Compound & Space group & System & Theory & Remark & Result & lab value \\
\hline
MnNb4 & #87 & +1% isotropic strain within the (001) plane & PET-MAD-S 1.6 (machine-learned potential) & - & strain energy 3.364 meV/atom; avg. in-plane stress (+ = tension) 3.117 GPa & - \\
GaPtSc & #187 & - & DFT (r2SCAN) & - & DOS near EF (about ±0.2 eV) 0.558 states/eV per atom; mean magnitude of the group velocity on the Fermi surface 4.461 10⁵ m/s; direction-averaged Drude plasma frequency 4.478 eV; ħω_p,ab 4.181 eV; Drude ħω_p (c-axis component) 5.019 eV; direction-averaged ρλ 13.42 10⁻¹⁶ Ω m² & - \\
BaO8S2Sr & #148 & - & HISS+SOC & - & computed minimum direct band gap 8.956 eV; directional harmonic mean hole mass ⟨1/mh*⟩⁻¹ 2.311 m_0; G_VRH 22.66 GPa; polycrystalline Young's modulus (Hill) 58.57 GPa; elastic stiffness c11 80.73 GPa; elastic stiffness c12 37.77 GPa & - \\
AlGaSc6Si4 & #12 & - & DFT-PBEsol & - & DOS near EF (about ±0.4 eV) 0.554 states/eV per atom & - \\
InIrMgZr & #216 & - & TM & - & E_form -0.51 eV atom⁻¹ & - \\
ordered Zr2In0.5Al0.5 & #187 & - & SOGGA11 & - & E_form -0.31 eV atom⁻¹ & - \\
AlCuS4Zn2 & #82 & - & TASK & - & electron effective mass m* 0.27 m_0 & - \\
Ru3W5 & #115 & - & HISS & - & computed band gap Eg 0.00 eV & - \\
ordered BeS0.5Se0.5 & #115 & +2% biaxial strain in (100), no Poisson relaxation & DFT (r2SCAN) & - & computed band gap Eg 2.96 eV & - \\
CdMg3STe3 & #160 & - & hybrid DFT (HSE06) & - & computed minimum direct band gap 2.468 eV; directional harmonic mean hole mass ⟨1/mh*⟩⁻¹ 0.416 m_0; G_VRH 15.05 GPa; polycrystalline Young's modulus (Hill) 40.30 GPa; elastic stiffness c11 67.28 GPa; elastic stiffness c12 32.81 GPa & - \\
TaVWRu & P4mm & -4.5% uniaxial strain along [110], other dimensions held & DFT-PBEsol & - & lowest zone-center optical phonon frequency (negative if imaginary) 120.9 1/cm & - \\
B4MnW & #71 & - & DFT (r2SCAN) & - & V/N 8.6 A^3/atom & - \\
As4CdGa2Sn & #121 & - & DFT-PBEsol & - & K0 61 GPa & - \\
CsO4Rb2Re & #82 & +0.8% isotropic strain within the (001) plane & OFR2 & - & strain energy 0.478 meV/atom; avg. in-plane stress (+ = tension) 0.484 GPa & - \\
SeTe2Zn3 & #186 & - & SOGGA & - & lowest zone-center optical phonon frequency (negative if imaginary) 18.02 1/cm & - \\
As6Ga7P & #119 & - & DFT-PBEsol & without LO-TO splitting & highest Γ-point phonon frequency 350 1/cm & - \\
Pb2AlNbO6 & Fm-3m & - & DFT-PBEsol & - & K0 186 GPa & - \\
LaTlS2 & R3m & - & hybrid DFT (HSE06) & - & computed band gap Eg 2.62 eV & - \\
In2NiPd & #225 & - & DFT (r2SCAN) & - & DOS near EF (about ±0.2 eV) 0.374 states/eV per atom; mean magnitude of the group velocity on the Fermi surface 9.275 10⁵ m/s; direction-averaged Drude plasma frequency 7.381 eV; direction-averaged ρλ 8.657 10⁻¹⁶ Ω m² & - \\
InSSbSe2 & #156 & - & LAK & - & directional harmonic mean hole mass ⟨1/mh*⟩⁻¹ 0.561 m_0 & - \\
CHgN2 & #14 & under uniaxial strain of -1.2% in the [001] direction & DFT (LDA) & - & computed band gap Eg 1.89 eV & - \\
AsNbPTa & #7 & - & DFT-PBEsol & - & E_form -0.86 eV atom⁻¹ & - \\
SrMg6Al2 & P4/mmm & - & DFT-PBEsol & without LO-TO splitting & highest Γ-point phonon frequency 332 1/cm & - \\
CuGeSb & P213 & - & DFT (r2SCAN) & - & DOS near EF (about ±0.4 eV) 0.451 states/eV per atom & - \\
BaO2Ru2S4 & #5 & using the CaRu2S4O2 cell parameters & hybrid DFT (HSE06) & - & DOS near EF (about ±0.2 eV) 0.109 states/eV per atom & - \\
PS2SeTeTl & #1 & - & DFT (LDA) & - & V/N 26.4 A^3/atom & - \\
NbNiCuAl & P63mc & - & hybrid DFT (HSE06) & - & DOS near EF (about ±0.2 eV) 0.329 states/eV per atom & - \\
HfNbFe & Imma & - & HISS & - & lowest zone-center optical phonon frequency (negative if imaginary) 68.67 1/cm & - \\
CoMo & #123 & - & HSE12s & - & V/N 12.3 A^3/atom & - \\
ordered TaGe0.5Si1.5 & #38 & - & HISS & - & computed band gap Eg 0.00 eV & TaGe0.5Si1.5 (alloy): band gap 0 eV (metallic, no gap) \\
Al5HfNi & #123 & - & DFT (r2SCAN) & - & a-axis length 4.098 Å; unit-cell edge length c 6.634 Å; density ρ 5.546 g/cc; mean nearest-neighbor separation 2.558 Å & - \\
Al3Nb2 & #83 & - & HISS+SOC & - & DOS near EF (about ±0.2 eV) 0.347 states/eV per atom & - \\